At the r2SCAN with half a core hole level, an O atom (neighbours Zn at 1.85 Å (which has 3 O), Zn at 1.91 Å (4 O), In at 2.08 Å (6 O)) in amorphous InGaZnO4 of low density (4.75 g/cm³) (defect-free, quenched sample 2, 1 eV broadening, energy scale calibrated to ZnO's measured peak) (remark: such values missed their lab check; a learned potential made the glass) shows a rising-edge energy at 0.25 Mb in the O K-edge absorption spectrum of 531.27 eV, a center of mass of the O K-edge XAS spectrum between 528 and 548 eV of 538.69 eV, a location of the 1st of 3 maxima in the O K-edge absorption cross-section of 534.1 eV, an O K-edge photoabsorption peak location (no. 2 of 3) of 536.4 eV and an O K-edge XAS peak energy E_peak (3rd of 3) of 541.2 eV.

At the r2SCAN with a full core hole level, an O atom (neighbours In at 2.11 Å (which has 5 O), In at 2.23 Å (4 O), In at 2.25 Å (5 O), In at 2.34 Å (5 O); 2.09 Å from the defect) at an O vacancy (charge +2; the missing O was bonded to 4 In; nearest metals In at 2.1 Å, In at 2.3 Å, In at 2.7 Å, In at 2.9 Å and In at 3.2 Å) in amorphous In-Ga-Zn oxide (In:Ga:Zn = 10:1:1) (1 eV broadening, energy scale calibrated to ZnO's measured peak) (remark: such values missed their lab check; a learned potential made the glass) shows a rising-edge energy at 0.25 Mb in the O K-edge absorption spectrum of 531.39 eV, a center of mass of the O K-edge XAS spectrum between 528 and 548 eV of 538.19 eV, a location of the 1st of 3 maxima in the O K-edge absorption cross-section of 532.9 eV, an O K-edge photoabsorption peak location (no. 2 of 3) of 536.4 eV and an O K-edge XAS peak energy E_peak (3rd of 3) of 538.0 eV.

According to r2SCAN with a full core hole, an O atom (neighbours Ga at 1.84 Å (which has 4 O), Zn at 1.87 Å (4 O), In at 2.09 Å (6 O)) in In-Ga-Zn oxide (amorphous, 4:2:3 metal atomic ratio) (defect-free, melt-quenched sample 2, broadened by 1 eV, energy scale aligned to the experimental peak of ZnO) (remark: such values missed their lab check; a learned potential made the glass) has a rising-edge energy at 0.25 Mb in the O K-edge absorption spectrum of 532.19 eV, a center of mass of the O K-edge XAS spectrum between 528 and 548 eV of 538.60 eV, a location of the 1st of 2 maxima in the O K-edge absorption cross-section of 534.3 eV and an O K-edge photoabsorption peak location (no. 2 of 2) of 535.9 eV.

According to r2SCAN with half a core hole, an O atom (neighbours Ga at 1.86 Å (which has 5 O), Zn at 1.98 Å (4 O), Zn at 2.16 Å (5 O), In at 2.21 Å (5 O)) in In-Ga-Zn oxide (amorphous, 3:1:2 metal atomic ratio) (defect-free, melt-quenched sample 2, broadened by 1 eV, energy scale aligned to the experimental peak of ZnO) (remark: such values missed their lab check; a learned potential made the glass) has a rising-edge energy at 0.25 Mb in the O K-edge absorption spectrum of 532.01 eV, a center of mass of the O K-edge XAS spectrum between 528 and 548 eV of 538.89 eV, a location of the 1st of 3 maxima in the O K-edge absorption cross-section of 534.8 eV, an O K-edge photoabsorption peak location (no. 2 of 3) of 537.4 eV and an O K-edge XAS peak energy E_peak (3rd of 3) of 540.0 eV.

According to r2SCAN with half a core hole, the mean spectrum of 32 random O atoms in In-Ga-Zn oxide (amorphous, 2:1:2 metal atomic ratio) (defects: none, broadening: 1 eV, energy calibration: ZnO peak (expt.)) (remark: such values missed their lab check; a learned potential made the glass) has a rising-edge energy at 0.25 Mb in the O K-edge absorption spectrum of 531.68 eV, a center of mass of the O K-edge XAS spectrum between 528 and 548 eV of 538.72 eV, a location of the 1st of 2 maxima in the O K-edge absorption cross-section of 534.7 eV and an O K-edge photoabsorption peak location (no. 2 of 2) of 537.5 eV.

According to r2SCAN with a full core hole, an O atom (neighbours Zn at 1.97 Å (which has 4 O), In at 2.13 Å (5 O), In at 2.22 Å (4 O), In at 2.35 Å (6 O); 2.66 Å from the defect) at an O vacancy (charge 0; the missing O was bonded to 3 In and 1 Ga; nearest metals In at 2.0 Å, In at 2.1 Å, In at 2.3 Å, Ga at 2.6 Å and In at 3.5 Å) in In-Ga-Zn oxide (amorphous, 5:1:3 metal atomic ratio) (spectrum broadened by 1 eV, photon energies calibrated using the experimental ZnO peak) (remark: such values missed their lab check; a learned potential made the glass; it may ionize in a larger cell) has a rising-edge energy at 0.25 Mb in the O K-edge absorption spectrum of 531.10 eV, a center of mass of the O K-edge XAS spectrum between 528 and 548 eV of 538.16 eV, a location of the 1st of 2 maxima in the O K-edge absorption cross-section of 533.8 eV and an O K-edge photoabsorption peak location (no. 2 of 2) of 535.5 eV.

At the LAK with a full core hole on r2SCAN geometries level, an O atom (neighbours Ga at 1.87 Å (which has 4 O), Ga at 1.89 Å (5 O), Ga at 2.07 Å (6 O), Ga at 2.32 Å (5 O)) in glassy Ga2O3 (defect-free, melt-quenched sample 4, broadened by 1 eV, energy scale aligned to the experimental peak of ZnO) (remark: such values missed their lab check; a learned potential made the glass) shows a rising-edge energy at 0.25 Mb in the O K-edge absorption spectrum of 532.72 eV, a center of mass of the O K-edge XAS spectrum between 528 and 548 eV of 538.89 eV, a location of the 1st of 3 maxima in the O K-edge absorption cross-section of 534.4 eV, an O K-edge photoabsorption peak location (no. 2 of 3) of 537.6 eV and an O K-edge XAS peak energy E_peak (3rd of 3) of 540.6 eV.

At the r2SCAN with a full core hole level, a hydroxyl's O at interstitial H (charge +1) in amorphous In-Ga-Zn oxide (In:Ga:Zn = 1:3:6) (remark: such values missed their lab check; a learned potential made the glass; some sites aren't minima in HSE06; some sites include a lasting rearrangement of the glass) shows a mean O K-edge absorption onset over the 3 sites bonded to 3 Zn (cross-section threshold 0.25 Mb, 1 eV broadening, calibrated to the measured ZnO peak) of 533.74 eV, an intensity-weighted mean energy of O K-edge absorption in the 528–548 eV range, averaged over 15 sites, with spectra broadened by 1 eV and calibrated to the measured peak of ZnO of 539.48 eV, a center of gravity of the O K-edge absorption spectrum between 528 and 548 eV (broadened by 1 eV, calibrated against the measured peak of ZnO, lowest of 15 sites) of 539.03 eV, a centroid energy Ec of the O K-edge X-ray absorption spectrum (integration window 528–548 eV, 1 eV broadening, measured ZnO peak as energy calibrant, largest value for 15 sites) of 539.88 eV, a site-to-site variation (1σ) in the O K-edge XAS centroid energy across 15 sites of 0.26 eV and a spectral centroid Ec of the O K-edge absorption over 528–548 eV at 1 eV broadening, calibrated using the measured ZnO peak and averaged over the 3 sites with 1 Ga + 1 Zn coordination of 539.55 eV.

According to r2SCAN with half a core hole, an O atom (neighbours Zn at 1.94 Å (which has 4 O), Zn at 1.98 Å (4 O), Zn at 1.99 Å (5 O), Zn at 2.15 Å (4 O); 3.55 Å from the defect) at an O vacancy (charge 0; the missing O was bonded to 4 Zn; nearest metals Zn at 1.5 Å, Zn at 1.9 Å, Zn at 2.2 Å, Zn at 2.3 Å and Zn at 3.3 Å) in amorphous In-Zn oxide (In:Zn = 1:3) (1 eV broadening, energy scale calibrated to ZnO's measured peak) (remark: such values missed their lab check; a learned potential made the glass; includes a lasting rearrangement of the glass) has a rising-edge energy at 0.25 Mb in the O K-edge absorption spectrum of 531.61 eV, a center of mass of the O K-edge XAS spectrum between 528 and 548 eV of 538.54 eV, a location of the 1st of 2 maxima in the O K-edge absorption cross-section of 534.4 eV and an O K-edge photoabsorption peak location (no. 2 of 2) of 537.6 eV.

According to LAK with a full core hole on r2SCAN geometries, an O atom (of a hydroxyl; neighbours Ga at 1.86 Å (which has 4 O), In at 2.14 Å (5 O); H at 1.038 Å; 1.04 Å from the defect) at interstitial H (charge +1; as a hydroxyl; nearest metals Ga at 2.4 Å, In at 2.7 Å, Ga at 2.8 Å, In at 2.9 Å and In at 3.1 Å) in amorphous indium gallium oxide with an atomic In:Ga ratio of 1:1 (spectrum broadened by 1 eV, photon energies calibrated using the experimental ZnO peak) (remark: such values missed their lab check; a learned potential made the glass; includes a lasting rearrangement of the glass) has a rising-edge energy at 0.25 Mb in the O K-edge absorption spectrum of 533.02 eV, a center of mass of the O K-edge XAS spectrum between 528 and 548 eV of 539.79 eV, a location of the 1st of 4 maxima in the O K-edge absorption cross-section of 534.7 eV, an O K-edge photoabsorption peak location (no. 2 of 4) of 537.6 eV, an O K-edge XAS peak energy E_peak (3rd of 4) of 540.5 eV and an O K-edge XAS peak position (4th of 4 peaks) of 543.9 eV.

At the LAK with a full core hole on r2SCAN geometries level, an O atom (neighbours Ga at 1.81 Å (which has 4 O), Zn at 2.04 Å (4 O), In at 2.13 Å (5 O)) in amorphous In-Ga-Zn oxide (In:Ga:Zn = 1:1:2) (defect-free, quenched sample 2, 1 eV broadening, energy scale calibrated to ZnO's measured peak) (remark: such values missed their lab check; a learned potential made the glass) shows a rising-edge energy at 0.25 Mb in the O K-edge absorption spectrum of 531.57 eV, a center of mass of the O K-edge XAS spectrum between 528 and 548 eV of 538.35 eV, a location of the 1st of 3 maxima in the O K-edge absorption cross-section of 534.1 eV, an O K-edge photoabsorption peak location (no. 2 of 3) of 536.4 eV and an O K-edge XAS peak energy E_peak (3rd of 3) of 544.8 eV.

According to r2SCAN with half a core hole, the mean spectrum of 8 random O atoms in amorphous indium gallium oxide with an atomic In:Ga ratio of 3:1 (defect-free, melt-quenched sample 3, broadened by 1 eV, energy scale aligned to the experimental peak of ZnO) (remark: such values missed their lab check; a learned potential made the glass) has a rising-edge energy at 0.25 Mb in the O K-edge absorption spectrum of 531.66 eV, a center of mass of the O K-edge XAS spectrum between 528 and 548 eV of 538.44 eV, a location of the 1st of 2 maxima in the O K-edge absorption cross-section of 533.9 eV and an O K-edge photoabsorption peak location (no. 2 of 2) of 538.2 eV.

According to r2SCAN with half a core hole, an O atom (neighbours Zn at 1.96 Å (which has 4 O), In at 2.02 Å (5 O), In at 2.14 Å (6 O)) in amorphous In-Zn oxide (In:Zn = 1:1) (defect-free, quenched sample 1, 1 eV broadening, energy scale calibrated to ZnO's measured peak) (remark: such values missed their lab check; a learned potential made the glass) has a rising-edge energy at 0.25 Mb in the O K-edge absorption spectrum of 530.97 eV, a center of mass of the O K-edge XAS spectrum between 528 and 548 eV of 538.43 eV, a location of the 1st of 3 maxima in the O K-edge absorption cross-section of 533.8 eV, an O K-edge photoabsorption peak location (no. 2 of 3) of 536.3 eV and an O K-edge XAS peak energy E_peak (3rd of 3) of 539.7 eV.

At the r2SCAN with a full core hole level, an O atom (neighbours In at 2.12 Å (which has 5 O), In at 2.15 Å (6 O), In at 2.19 Å (5 O), In at 2.20 Å (5 O)) in amorphous In2O3 (defect-free, quenched sample 4, 1 eV broadening, energy scale calibrated to ZnO's measured peak) (remark: such values missed their lab check; a learned potential made the glass) shows a rising-edge energy at 0.25 Mb in the O K-edge absorption spectrum of 531.86 eV, a center of mass of the O K-edge XAS spectrum between 528 and 548 eV of 538.56 eV, a location of the 1st of 3 maxima in the O K-edge absorption cross-section of 533.6 eV, an O K-edge photoabsorption peak location (no. 2 of 3) of 536.0 eV and an O K-edge XAS peak energy E_peak (3rd of 3) of 539.0 eV.

According to LAK with a full core hole on r2SCAN geometries, an O atom (neighbours Ga at 1.84 Å (which has 4 O), Zn at 1.97 Å (4 O), In at 2.21 Å (6 O)) in In-Ga-Zn oxide (amorphous, 3:1:1 metal atomic ratio) (defect-free, melt-quenched sample 3, broadened by 1 eV, energy scale aligned to the experimental peak of ZnO) (remark: such values missed their lab check; a learned potential made the glass) has a rising-edge energy at 0.25 Mb in the O K-edge absorption spectrum of 531.84 eV, a center of mass of the O K-edge XAS spectrum between 528 and 548 eV of 538.59 eV, a location of the 1st of 4 maxima in the O K-edge absorption cross-section of 533.8 eV, an O K-edge photoabsorption peak location (no. 2 of 4) of 536.7 eV, an O K-edge XAS peak energy E_peak (3rd of 4) of 538.3 eV and an O K-edge XAS peak position (4th of 4 peaks) of 541.9 eV.

According to r2SCAN with half a core hole, an O atom (neighbours Ga at 1.85 Å (which has 4 O), Ga at 1.88 Å (4 O), In at 2.12 Å (5 O); 3.12 Å from the defect) at an O vacancy (charge +2; the missing O was bonded to 1 In and 2 Ga; nearest metals Ga at 2.2 Å, In at 2.6 Å, Ga at 3.0 Å, Zn at 3.4 Å and In at 3.5 Å) in amorphous In-Ga-Zn oxide (In:Ga:Zn = 1:3:2) (1 eV broadening, energy scale calibrated to ZnO's measured peak) (remark: such values missed their lab check; a learned potential made the glass; includes a lasting rearrangement of the glass) has a rising-edge energy at 0.25 Mb in the O K-edge absorption spectrum of 532.07 eV, a center of mass of the O K-edge XAS spectrum between 528 and 548 eV of 539.16 eV, a location of the 1st of 4 maxima in the O K-edge absorption cross-section of 535.3 eV, an O K-edge photoabsorption peak location (no. 2 of 4) of 537.3 eV, an O K-edge XAS peak energy E_peak (3rd of 4) of 539.3 eV and an O K-edge XAS peak position (4th of 4 peaks) of 544.7 eV.